{"formula": "bixbyite In2O3", "sg": "Ia-3", "case": "Ge_In–N_O center, charge +3, spin 1/2, on the In site with 6 O at a mean 2.19 Å, about C1 symmetry, nucleus: In with 6 O at 2.11 to 2.33 Å, 3.19 Å from the atom with the most spin", "xc": "PBEsol on HSE06 geometries", "remark": "the isotropic part lacks core polarization", "A_iso(¹¹⁵In) [MHz]": 49.0, "b(¹¹⁵In) (A∥ = a + 2b) [MHz]": 6.79}
{"formula": "ZnGaInO4", "sg": "P2/m", "case": "S_O, Ga and Zn ordered in rows, charge +1, spin 1/2, on the O site with 2 Ga and 2 Zn at a mean 2.03 Å, about Cs symmetry, nucleus: In with 6 O at 2.14 to 2.24 Å, 4.64 Å from the atom with the most spin, mean of 2 alike", "xc": "DFT-HSE06", "remark": "this charge is never the stable one; the isotropic part lacks core polarization", "A_iso(¹¹⁵In) [MHz]": -23.9, "b(¹¹⁵In) (A∥ = a + 2b) [MHz]": 0.66}